First-principles data

Crystal; Space group; System; Functional; Result
calcium cyanamide (CaCN2); C2/m; neutral vacant Ca site, (0001) biaxial strain ε = -0.5%, 32-atom cell, relative to the pure elements; PET-OMat-S (machine-learned potential); formation energy 7.3 eV
TiP-type HfAs; -; (11-20) slab, thickness t = 9.4 Å; r²SCAN; density of states within about 0.2 eV of the Fermi level 0.501 states/eV per atom